Simulation summary

Formula  Case  Theory  Remark  ⟨ε^S⟩, static relative permittivity  Clamped out-of-plane dielectric constant of the film (static)  tr(ε∞)/3  κ along the long axis a (static, fixed strain)  Static relative permittivity εr along the b axis at constant strain  Static dielectric tensor component ε33 at fixed strain, with 3 along the polar axis c
polar orthorhombic (Pca21) Hf0.5Zr0.5O2 with Sc on 12.5% of the cation sites and compensating vacancies on 3.12% of the O sites  (001) film at 0% biaxial strain, one quasi-random Hf14Zr14Sc4O62 cell  PBEsol  not checked against measurements  28.1  36.7  5.22  21.3  26.4  36.7